Calculated properties

| formula | symmetry | case | theory | remark | electron affinity (EA) [eV] |
|---|---|---|---|---|---|
| tetragonal calcium squarate | No. 141 | (1 1 0) slab, 9.7 Å thick film | HSE06 | - | 2.9 |
| tetragonal Tl4InBr5 | No. 87 | (1 0 0) slab, 5.2 Å thick film | HSE06 | - | 2.5 |
| tetragonal Sr3BeN2O | No. 123 | (1 1 0) slab, 13.2 Å thick film | HSE06 | - | 1.5 |
| monoclinic Ag2In2GeO6 | No. 12 | (1 1 0) slab, 9.4 Å thick film | r2SCAN+D3(BJ)-ATM | - | 4.0 |
| monoclinic potassium carbodiimide | No. 12 | (1 0 0) slab, 10.9 Å thick film | HISS | - | 0.9 |
| monoclinic Cd4HgS4Te | No. 8 | (0 1 0) slab, 4.2 Å thick film | PBEsol | - | 3.8 |
| Nb3TeCl7 | - | neutral missing chlorine atom (site 3 of 3) in a sheet, 33-atom host supercell | HSE12 | doubtful | 4.4 |
| rhombohedral LaH2I | No. 166 | nanosheet, 2 monolayers | LDA | - | 4.1 |
| tetragonal Cs2NiCl5 | No. 107 | (1 0 0) slab, 18.0 Å thick film | r2SCAN | - | 5.9 |
| rhombohedral SrLaAsS | No. 160 | (11-20) slab, 6.5 Å thick film | SCAN | - | 2.9 |
| tetragonal Pb2SSe | No. 141 | (1 0 1) slab, 10.7 Å thick film | EV93 | - | 2.6 |
| cubic BaMgGe | No. 198 | (1 1 0) slab, 15.3 Å thick film | PBEsol | - | 2.4 |